{"compound": "Be₄Mg₃Se₂Te₅", "space_group": "R3m, #160", "method": "PBEsol", "formation energy per atom [eV/atom]": -0.58}
{"compound": "CuSnTe2", "space_group": "R-3m", "method": "WC", "cell volume per atom [Å³/atom]": 25.0}
{"compound": "ScAlN₂", "space_group": "P4̄m2, #115", "method": "GW (G0W0@PBE)", "calculated Eg^dir [eV]": 4.183}
{"compound": "GeZr₃C₃Sn", "space_group": "Amm2, #38", "method": "r²SCAN", "formation energy per atom [eV/atom]": 0.16}
{"compound": "SrNbSbO₆", "space_group": "P312, #149", "method": "LMBJ", "calculated energy band gap [eV]": 4.10}
{"compound": "ZnCd3As4P4", "space_group": "P1", "method": "HSE06", "formation energy per atom [eV/atom]": -0.15}
{"compound": "Ta₂Mo₃VC₃", "space_group": "P3m1, #156", "system": "on the lattice of Ta2Nb3VC3", "method": "PBEsol", "electrical resistivity at 300 K [μΩ·cm]": 30.8}
{"compound": "CdPb4S5", "space_group": "Immm", "method": "PET-OMAD-S (machine-learned potential)", "cell volume per atom [Å³/atom]": 24.5}
{"compound": "Ag₂SeI₄", "space_group": "I4/m, #87", "method": "MACE-MPA-0 (machine-learned potential)", "Voigt–Reuss–Hill shear modulus [GPa]": 5.12, "VRH Young's modulus [GPa]": 11.66, "single-crystal elastic constant C11 [GPa]": 12.94, "single-crystal elastic constant C12 [GPa]": -3.71, "single-crystal elastic constant C13 [GPa]": 4.37, "single-crystal elastic constant C33 [GPa]": 19.56}
{"compound": "CrAu₅", "space_group": "Cmmm, #65", "system": "on the lattice of WAu5", "method": "MACE-MPA-0 (machine-learned potential)", "lowest zone-center optical phonon frequency (negative if imaginary) [1/cm]": 65.97}
{"compound": "CoPd₇", "space_group": "Fm3̄m, #225", "method": "EAM (force field)", "aggregate compressional wave velocity VP [km/s]": 4.887, "isotropic aggregate VS [km/s]": 2.214, "elastic Debye temperature θD [K]": 305.9}
{"compound": "Ta₂Nb₃Ge", "space_group": "R3̄m, #166", "method": "PBEsol", "bulk modulus B [GPa]": 187}
{"compound": "IrNi₂MgB", "space_group": "P4/mmm, #123", "method": "r²SCAN", "density [g/cm3]": 9.513, "mean distance to the closest neighbouring atom [angstrom]": 2.109, "unit cell dimension a [angstrom]": 3.866, "unit-cell parameter c [angstrom]": 4.026, "⟨dNN⟩ (Mg site, 12-fold coordination) [angstrom]": 2.772}
{"compound": "NaTlSe₂", "space_group": "R3m, #160", "system": "on the lattice of NaInSe2", "method": "r2SCAN0", "calculated Eg^dir [eV]": 1.695}
{"compound": "CsK₂Bi", "space_group": "Fm3̄m, #225", "method": "HSE06", "calculated Eg^dir [eV]": 0.929}
{"compound": "HfAuZnIn", "space_group": "F-43m", "method": "PET-OMAD-S (machine-learned potential)", "formation energy per atom [eV/atom]": -0.22}
{"compound": "H₅NCl₂", "space_group": "Imm2, #44", "method": "HSE06+D3", "unit cell dimension a [angstrom]": 5.469, "b-axis length [angstrom]": 5.942, "unit-cell parameter c [angstrom]": 6.855, "density [g/cm3]": 1.341, "mean distance to the closest neighbouring atom [angstrom]": 1.218, "minimum distance from H to its nearest neighbors [angstrom]": 1.027}
{"compound": "Y2PdCd", "space_group": "P4/mmm", "method": "PBEsol", "lowest zone-center optical phonon frequency (negative if imaginary) [1/cm]": 83.57}
{"compound": "Sb₃AsO₄F₄", "space_group": "P1, #1", "method": "r2SCAN+D3(BJ)-ATM", "cell volume per atom [Å³/atom]": 17.1}
{"compound": "CdSiN₂", "space_group": "I4̄2d, #122", "method": "PBEsol", "cell volume per atom [Å³/atom]": 11.8}
{"compound": "MgCdZn₂S₄", "space_group": "P4̄2m, #111", "method": "PBEsol", "orientationally averaged effective hole mass (harmonic average) [m₀]": 0.421, "Voigt–Reuss–Hill shear modulus [GPa]": 24.20, "VRH Young's modulus [GPa]": 64.92, "single-crystal elastic constant C11 [GPa]": 85.03, "single-crystal elastic constant C12 [GPa]": 58.12}
{"compound": "VRuCoSi₃", "space_group": "R3m, #160", "method": "N12", "formation energy per atom [eV/atom]": -0.42}
{"compound": "NbW2Mo9", "space_group": "Immm", "system": "+1.5% biaxial strain in the (010) plane", "method": "PBEsol", "lowest zone-center optical phonon frequency (negative if imaginary) [1/cm]": 132.9}
{"compound": "In₇Sn₂", "space_group": "P3̄1m, #162", "system": "+0.8% biaxial strain in the (11-20) plane", "method": "r²SCAN", "cell volume per atom [Å³/atom]": 26.8}